* FeLi4O6Te in No. 5: r²SCAN+U formation energy -1.91 eV/atom
* O3SbYb in No. 148: r2SCAN formation energy -2.31 eV/atom
* CuO9Rh2Sr4 in No. 5: r2SCAN formation energy -2.06 eV/atom
* Cu5Ni2Pt in No. 139: r2SCAN formation energy -0.03 eV/atom
* Ba3Cu2Pd2 in No. 12: r2SCAN formation energy -0.32 eV/atom
* AgHf2In in No. 123: r2SCAN formation energy -0.09 eV/atom
* Cr2H9Na3 in No. 164: r2SCAN formation energy -0.19 eV/atom
* GeRbTe3Tm in No. 11: r²SCAN+rVV10 formation energy -1.08 eV/atom
* CNV4 in No. 14: r2SCAN formation energy -0.84 eV/atom
* I6Na5Rb in No. 12: r²SCAN+rVV10 formation energy -1.49 eV/atom
* ordered Sr0.5Ca0.5MnO3 in No. 26: r²SCAN+U formation energy -2.51 eV/atom
* Ga2IrRhY in No. 119: r2SCAN formation energy -0.84 eV/atom
* Ba3InSb3 in Pnma: r²SCAN+rVV10 formation energy -1.12 eV/atom
* Mn3V2 in No. 139: r2SCAN formation energy -0.19 eV/atom
* PdRh3Si2 in No. 26: r2SCAN formation energy -0.74 eV/atom
* Ba2FeO5Tl in No. 36: r²SCAN+U formation energy -2.06 eV/atom